DFT results

- AgCd in Pm-3m: r2SCAN N(E) within ~0.2 eV of EF 0.241 states/eV per atom, mean Fermi velocity ⟨vF⟩ 16.12 10⁵ m/s, Hill-averaged shear modulus GH 18.65 GPa, VRH-averaged elastic modulus E 52.28 GPa, elastic constant C11 91.46 GPa, elastic constant C12 87.44 GPa
- Zr2CSi in Pmm2: PBE (remark: doubtful) N(E) within ~0.2 eV of EF 0.343 states/eV per atom